{"formula": "Ca3LaSn12", "sg": "P4/mmm", "case": "neutral Sn-on-Ca antisite (site 2 of 2), 32-atom cell, from the pure elements", "xc": "r2SCAN+SOC", "remark": "doubtful: it includes the strain energy of another functional's geometry", "formation energy [eV]": 2.69}
{"formula": "Si7GeSn6", "sg": "Imm2", "case": "neutral Sn-on-Si antisite (site 5 of 7), 28-atom cell, from the pure elements", "xc": "MS1", "remark": "doubtful: it includes the strain energy of another functional's geometry", "formation energy [eV]": 0.03}
{"formula": "ScPt9Sn2", "sg": "P4/mmm", "case": "neutral Pt vacancy (site 3 of 4), 24-atom cell, from the pure elements", "xc": "SevenNet-l3i5 (machine-learned potential)", "formation energy [eV]": 0.86}
{"formula": "monoclinic GaAl2P2As", "sg": "#8", "case": "neutral interstitial Ga (Ga(i)), 36-atom cell, from the pure elements", "xc": "HSE06 hybrid DFT", "remark": "doubtful: it includes the strain energy of another functional's geometry", "formation energy [eV]": 3.97}
{"formula": "tetragonal HfZrSn2S8", "sg": "#119", "case": "neutral interstitial Hf (Hf(i)), 24-atom cell, from the pure elements", "xc": "rev-vdW-DF2", "remark": "doubtful: it includes the strain energy of another functional's geometry", "formation energy [eV]": -1.77}
{"formula": "LuPb2SbO6", "sg": "C2/m", "case": "neutral Lu-on-Pb antisite, 30-atom cell, from the pure elements", "xc": "GGA-PBEsol", "formation energy [eV]": -3.52}
{"formula": "triclinic ZnN6", "sg": "#1", "case": "neutral Cl at an interstitial site (Cl(i)), 28-atom cell, Zn-rich", "xc": "MACE-MPA-0+D3(BJ) (machine-learned potential)", "formation energy [eV]": -0.60}
{"formula": "In4Ga2AlAs7", "sg": "Cm", "case": "neutral Ga vacancy (site 1 of 2), 42-atom cell, from the pure elements", "xc": "DFT-LDA", "remark": "doubtful: it includes the strain energy of another functional's geometry", "formation energy [eV]": 3.11}
{"formula": "CdHg6ZnS8", "sg": "P-42m", "case": "neutral Zn-on-Hg antisite (site 3 of 3), 32-atom cell, from the pure elements", "xc": "DFT-LDA", "remark": "doubtful: it includes the strain energy of another functional's geometry", "formation energy [eV]": -0.86}
{"formula": "tetragonal Ca2Au4AgAl3", "sg": "#115", "case": "neutral Au vacancy (V(Au)) (site 1 of 3), 30-atom cell, from the pure elements", "xc": "BEEF-vdW", "remark": "doubtful: it includes the strain energy of another functional's geometry", "formation energy [eV]": 0.84}
{"formula": "tetragonal Li3MgAl4", "sg": "#115", "case": "neutral Mg-on-Al antisite defect (Mg(Al)) (next to 4 Al and 8 Li), 32-atom cell, from the pure elements", "xc": "DFT-LDA", "remark": "doubtful: it includes the strain energy of another functional's geometry", "formation energy [eV]": 0.03}
{"formula": "CsAgO", "sg": "I4/mmm", "case": "neutral O interstitial, 36-atom cell, from the pure elements", "xc": "HSE06 hybrid DFT", "remark": "doubtful: it includes the strain energy of another functional's geometry", "formation energy [eV]": 0.99}
{"formula": "rhombohedral BeCd2Zn5Te8", "sg": "#160", "case": "neutral Te vacancy (V(Te)) (site 3 of 8), 48-atom cell, from the pure elements", "xc": "MACE-MPA-0 (machine-learned potential)", "formation energy [eV]": 2.66}
{"formula": "monoclinic LiBi4Nb3O14", "sg": "#15", "case": "neutral O vacancy (V(O)) (site 3 of 7), 44-atom cell, from the pure elements", "xc": "GGA-PBEsol", "formation energy [eV]": 4.45}
{"formula": "monoclinic Sr3Zn8Ga3", "sg": "#12", "case": "neutral B at an interstitial site (B(i)), 28-atom cell, from the pure elements", "xc": "r2SCAN meta-GGA", "formation energy [eV]": 0.31}
{"formula": "tetragonal Nb14FePt", "sg": "#123", "case": "neutral Nb vacancy (V(Nb)) (site 3 of 5), 32-atom cell, from the pure elements", "xc": "BEEF-vdW", "remark": "doubtful: it includes the strain energy of another functional's geometry", "formation energy [eV]": 1.83}
{"formula": "NbPt5Cu2", "sg": "C2/m", "case": "neutral Nb-on-Pt antisite (next to 4 Nb and 8 Pt), 32-atom cell, from the pure elements", "xc": "r2SCAN meta-GGA", "formation energy [eV]": -0.35}
{"formula": "cubic Sr3MgP", "sg": "#221", "case": "neutral Sr vacancy (V(Sr)), 40-atom cell, from the pure elements", "xc": "PET-OMat-S (machine-learned potential)", "formation energy [eV]": 1.75}
{"formula": "SnPbS2", "sg": "Pmmm", "case": "neutral Sn-on-Pb antisite (site 1 of 2), 24-atom cell, from the pure elements", "xc": "GGA-PBEsol", "formation energy [eV]": 0.19}
{"formula": "hexagonal TaNbCo4", "sg": "#187", "case": "neutral Co-on-Nb antisite defect (Co(Nb)), 36-atom cell, from the pure elements", "xc": "r2SCAN+rVV10", "formation energy [eV]": 0.09}
{"formula": "r-boron nitride", "sg": "#160", "case": "neutral B-on-N antisite defect (B(N)), 64-atom cell, B-rich", "xc": "r2SCAN meta-GGA", "remark": "doubtful: it includes the strain energy of another functional's geometry", "formation energy [eV]": 4.63}
{"formula": "trigonal ScHf3Al8", "sg": "#156", "case": "neutral Al vacancy (V(Al)) (site 2 of 4), 36-atom cell, from the pure elements", "xc": "TM", "remark": "doubtful: it includes the strain energy of another functional's geometry", "formation energy [eV]": 2.33}
{"formula": "monoclinic KAlS2", "sg": "#5", "case": "neutral S vacancy (V(S)) (4-fold site), 32-atom cell, from the pure elements", "xc": "PET-OMat-S (machine-learned potential)", "formation energy [eV]": 3.43}
{"formula": "orthorhombic SnGeSi6", "sg": "#25", "case": "neutral Si vacancy (V(Si)) (site 3 of 6), 32-atom cell, from the pure elements", "xc": "optB86b-vdW", "remark": "doubtful: it includes the strain energy of another functional's geometry", "formation energy [eV]": 1.47}
{"formula": "monoclinic Na2CdSnO4", "sg": "#10", "case": "neutral Na-on-Sn antisite defect (Na(Sn)), 32-atom cell, from the pure elements", "xc": "r2SCAN meta-GGA", "formation energy [eV]": 5.37}
{"formula": "cubic YAgPd6O8", "sg": "#200", "case": "neutral interstitial Pd (Pd(i)), 32-atom cell, from the pure elements", "xc": "r2SCAN meta-GGA", "formation energy [eV]": 3.41}
{"formula": "Ba2Rh3PdSb4", "sg": "P-4m2", "case": "neutral Sb vacancy (site 3 of 3), 30-atom cell, from the pure elements", "xc": "rMS-RPBEl", "remark": "doubtful: it includes the strain energy of another functional's geometry", "formation energy [eV]": 2.54}
{"formula": "tetragonal FeNi6Ge", "sg": "#123", "case": "neutral Ge-on-Ni antisite defect (Ge(Ni)) (next to 4 Ge and 8 Ni), 32-atom cell, from the pure elements", "xc": "r2SCAN meta-GGA", "formation energy [eV]": 1.07}
{"formula": "monoclinic SrPd2Zn", "sg": "#12", "case": "neutral Zn vacancy (V(Zn)) (site 2 of 2), 36-atom cell, from the pure elements", "xc": "rev-vdW-DF2", "remark": "doubtful: it includes the strain energy of another functional's geometry", "formation energy [eV]": 1.57}
{"formula": "tetragonal MgPt6Al", "sg": "#123", "case": "neutral Mg-on-Pt antisite defect (Mg(Pt)) (next to 4 Al and 8 Pt), 32-atom cell, from the pure elements", "xc": "rev-vdW-DF2", "remark": "doubtful: it includes the strain energy of another functional's geometry", "formation energy [eV]": -0.62}
{"formula": "orthorhombic Y3MoC3", "sg": "#63", "case": "neutral C vacancy (V(C)) (site 2 of 2), 28-atom cell, from the pure elements", "xc": "HSE06 hybrid DFT", "remark": "doubtful: it includes the strain energy of another functional's geometry", "formation energy [eV]": 1.60}
{"formula": "hexagonal TaW4N5", "sg": "#187", "case": "neutral W vacancy (V(W)) (site 1 of 2), 40-atom cell, from the pure elements", "xc": "PET-OMAD-S (machine-learned potential)", "formation energy [eV]": -1.66}